When an O atom (neighbours Zn at 2.08 Å (which has 4 O), In at 2.17 Å (5 O), In at 2.25 Å (6 O), In at 2.27 Å (6 O); 2.4 Å from the defect) at interstitial H (charge 0; as H on metal; nearest metals In at 2.4 Å, Zn at 2.7 Å, Zn at 2.8 Å, Zn at 3.0 Å and In at 3.1 Å) in amorphous In-Ga-Zn oxide (In:Ga:Zn = 3:1:2) is calculated with HSE06 on r2SCAN geometries (remark: a learned potential made the glass; the structure isn't a minimum in HSE06; this form is never the stable one in HSE06), the isotropic ¹⁷O hyperfine coupling is -24.6 MHz, the principal ¹⁷O hyperfine value (smallest in size) is -13.2 MHz, the principal ¹⁷O hyperfine value (middle in size) is -13.4 MHz and the principal ¹⁷O hyperfine value (largest in size) is -47.2 MHz. We ran r2SCAN+rVV10 on wz-AlN:La (8.33 at.% of cations) with La in unbroken [0001] columns (σ = 0, Al44La4N48 supercell) and found that its effective coordination number of Al is 4.0, its mean bond length of Al is 1.901 Å, its effective coordination number of La is 4.6, its mean bond length of La is 2.375 Å, its effective coordination number of N is 3.7 and its mean bond length of N is 1.903 Å. When the point defect O(i) in HfSi2 (No. 63) is calculated with r2SCAN + defect scattering theory (remark: not checked against measurements), the residual resistivity in the dilute limit (averaged over directions) is 33.1 μΩ cm per at.%, the residual resistivity in the dilute limit (along a) is 23.2 μΩ cm per at.%, the residual resistivity in the dilute limit (along b) is 60.3 μΩ cm per at.% and the residual resistivity in the dilute limit (along c) is 15.8 μΩ cm per at.%. We ran PBE0-D3(BJ)//ωB97X-D3(BJ) on the gas-phase dissociative ionization e⁻ + BF3(SMe2) → BF3 + Me2S⁺ + 2 e⁻ (remark: not checked against measurements) and found that its thermochemical threshold energy at 0 K is 8.91 eV. When an O atom (bonded to 1 In and 2 Ga; 3.50 Å from the defect) at interstitial H (charge -1; as a hydroxyl; nearest metals In at 2.4 Å, In at 2.5 Å, In at 2.6 Å, Ga at 2.9 Å and In at 2.9 Å) in a-InGaO (In:Ga = 3:1) is calculated with LAK on r2SCAN geometries (remark: such values missed their lab check; a learned potential made the glass; it may ionize in a larger cell; metals trap two of the electrons, and in HSE06 such forms are almost never as stable as charge +1), the quadrupole coupling C_Q of ¹⁷O is 4.87 MHz. We ran scalar-relativistic MP2 on an isolated P⁰–V⁰ atom pair (lowest electronic state found, head-on collision, vs. center-of-mass energy) (remark: not checked against measurements) and found that its distance of closest approach (at 1 eV) is 1.606 Å, its distance of closest approach (at 3 eV) is 1.540 Å, its distance of closest approach (at 10 eV) is 1.384 Å, its distance of closest approach (at 100 eV) is 0.914 Å, its distance of closest approach (at 300 eV) is 0.688 Å and its distance of closest approach (at 1000 eV) is 0.450 Å. When gaseous MoOCl(OtBu)⁺ (cation of: (tert-butoxo)chlorooxomolybdenum) is calculated with ωB97M-V//ωB97X-D3(BJ), the ground-state spin multiplicity is 2. We ran r2SCAN+rVV10 on the etch step *Ga + *NH2 + HF(g) → *Ga-F + NH3(g) (HF turning NH2 into NH3) on GaN(10-10) passivated with a single NH2 on every outermost Ga and a single H on every outermost N (computational cell spanning 0.99 nm² in the surface plane) (remark: the saddle covers only a later part of the step) and found that its change in the cell's outward dipole (at the transition state, from the surface before the step) is 0.04 e Å. We ran PBE0-D3(BJ)//ωB97X-D3(BJ) on the gas-phase dissociative ionization e⁻ + Mo(tBu)F5 → MoF5 + tBu⁺ + 2 e⁻ (remark: not checked against measurements) and found that its thermochemical threshold energy at 0 K is 7.60 eV. When the dissociation of SiH2OC(CH3)(CHC(CH3)(O))* into SiHOC(CH3)(CHC(CH3)(O))* and H* on Si-terminated IrSi(011) (lattice parameters b < a < c) is calculated with harmonic transition-state theory on optB88-vdW//rev-vdW-DF2 (remark: the same calculation in rev-vdW-DF2 missed its lab check on barriers), the log10 of the forward rate constant in s⁻¹ (200 °C) is 11.8, the log10 of the forward rate constant in s⁻¹ (300 °C) is 12.0, the log10 of the forward rate constant in s⁻¹ (400 °C) is 12.2 and the log10 of the backward rate constant in s⁻¹ (300 °C, per site at unit coverages) is 10.4. We ran optB88-vdW//rev-vdW-DF2 on the reaction AlH3(N(CH3)3)* → AlH2(N(CH3)3)* + H* on Al/Ni-terminated NiAl(110) precovered with 1.2 acac per nm² (1.64 nm² cell, acac: acetylacetonate) (remark: the same calculation in rev-vdW-DF2 missed its lab check on clean surfaces' barriers) and found that its activation barrier from the adsorbed reactant is 0.12 eV and its energy of the transition state relative to the gas-phase reactant is -1.73 eV. When zirconium-doped wurtzite AlN (6.25% of the cation sites) with 2.08% compensating cation vacancies ((0001)-oriented film at -2% biaxial strain, single Al44Zr3N48 special quasirandom structure) is calculated with r2SCAN+rVV10, the mean Born effective charge of Al (perpendicular to c) is 2.56 e, the mean Born effective charge of Al (along c) is 2.71 e, the mean Born effective charge of Zr (perpendicular to c) is 3.75 e, the mean Born effective charge of Zr (along c) is 4.18 e, the mean Born effective charge of N (perpendicular to c) is -2.58 e and the mean Born effective charge of N (along c) is -2.74 e.